DFT results

| Formula | Symmetry | Method | Remark | Result |
|---|---|---|---|---|
| tetragonal Ba4Sb2Te(100) surface | I-42d, no. 122 | r2SCAN+rVV10 | - | E_vac − E_VBM 3.67 eV |
| orthorhombic molybdenum trioxide(201) surface | - | r2SCAN+U | - | surface energy 0.33 J m⁻² |
| tetragonal Mg8PtCd7Si16P32 | P-4, no. 81 | r2SCANh | - | calculated bandgap 1.19 eV |
| tetragonal HgZnSi2As4(121) surface | I-4, no. 82 | DFT (r2SCAN) | may be polar | surface energy 0.69 J m⁻² |